Sc₂S₂O₆ClF [Pm, monoclinic] was studied in r²SCAN, where its length of lattice vector a equals 4.894 Å, its lattice parameter b equals 6.528 Å, its cell parameter along the c axis equals 6.065 Å, its ρ_calc equals 2.622 g cm⁻³, its average nearest-neighbor distance ⟨dNN⟩ equals 1.713 Å and its lattice angle β of the conventional cell equals 95.76 °.
CaZnGa₂Al [I4̄m2, tetragonal] (+3% isotropic strain within the (001) plane) was studied in GGA-PBEsol, where its lowest q = 0 optical phonon frequency ν_opt (minus sign if imaginary) equals 67.87 cm⁻¹.
Within vdW-DF3-opt1, FeSi₂ [P4/mmm, tetragonal] (uniaxial [001] strain of -2%) is found to have a density of electronic states g(E) within roughly 0.2 eV on either side of the Fermi level of 0.387 states/eV per atom, a ⟨vF⟩ of 2.141 10⁵ m/s, an elastic strain energy of 6.732 meV atom⁻¹ and an applied uniaxial stress (σ > 0 for tension) of -9.005 GPa.
Within LC-ωPBE, ordered GaP₀.₂₅As₀.₅Sb₀.₂₅ [I4̄, tetragonal] (uniaxially strained by -3% along [110], zero transverse strain) is found to have a lowest q = 0 optical phonon frequency ν_opt (minus sign if imaginary) of 87.37 cm⁻¹.
Within r²SCAN+D3(BJ), ordered CsO₄I₀.₅Br₀.₅ [I4̄m2, tetragonal] is found to have a theoretical E_gap of 3.33 eV.
Within r²SCAN+SOC, CaInAlGe₂ [P3m1, trigonal] is found to have an average volume per atom of 23.4 Å3/atom.
Within HSE, Ba6ZrSe5S3 [Fmm2] is found to have a theoretical E_gap of 2.87 eV.
Within r²SCAN+SOC, ordered SnW₀.₅Mo₀.₅Se₄ [P3m1, trigonal] (same cell size and shape as Sn₂WMoS₈) is found to have a theoretical E_gap of 0.00 eV.
YTlPbI₆ [P312, trigonal] was studied in MS-PBEl, where its orientationally averaged effective hole mass (harmonic average) equals 3.603 mₑ.
MgAl₂GeN₄ [I4̄2m, tetragonal] (+3% equibiaxial strain in (100), other strain components zero) was studied in HSE06+BSE, where its refractive index n at 589 nm with electron-hole interaction equals 2.339.
In₅GaP₅As [P3m1, trigonal] was studied in MACE-MPA-0 (machine-learned potential), where its formation energy per atom equals -0.24 eV/atom.
Within GGA-PBEsol, MgCN₂ [C2/m, monoclinic] (remark: doubtful: it relaxed to a cell whose proportions differ from the given one's by over 8%) is found to have a theoretical E_gap of 3.65 eV.
Within r²SCAN, 8H-SiC [P6₃mc, hexagonal] (uniaxial [11̄00] strain of -1.5%) is found to have a mean lateral strain ε_lat of 0.217 %.
HfNbSnS₆ [R3, rhombohedral] was studied in vdW-DF2, where its theoretical E_gap equals 0.00 eV.
ordered Zn₀.₇₅Cd₀.₂₅Se₀.₂₅S₀.₅Te₀.₂₅ [Cm, monoclinic] was studied in r²SCAN+D3(BJ)-ATM, where its average volume per atom equals 23.7 Å3/atom.
Within HSE, RhPt2Zn [P4/mmm] is found to have a theoretical E_gap of 0.00 eV.